When ScBS3 [C2/m] is calculated with PET-OMAD-S (machine-learned potential), the G_VRH is 47.77 GPa, the VRH Young's modulus is 120.2 GPa, the ν (Hill average) is 0.259, the polycrystalline longitudinal sound velocity is 6.807 km/s, the polycrystalline transverse sound velocity is 3.884 km/s and the elastic Debye temperature θD is 510.7 K.